| crystal | symmetry | method | remark | longitudinal wave speed cL in a polycrystal [km/s] | shear sound speed (polycrystalline) [km/s] | Debye temperature derived from elastic moduli [K] |
|---|---|---|---|---|---|---|
| monoclinic ordered Cu2ZnSiSe3.5S0.5 | Pm | PBEsol | - | 4.706 | 2.433 | 297.3 |
| CrGeS2 | R-3m | PBEsol | not the ground state | 4.679 | 2.144 | 271.6 |